Calculated properties

r2SCAN+rVV10 run on a CuInP2S6-type monolayer of CuAlP2Se6, uniform polarization reversal at fixed lattice (remark: not checked against measurements) finished: ΔEsw = 55.90 meV per 10-atom cell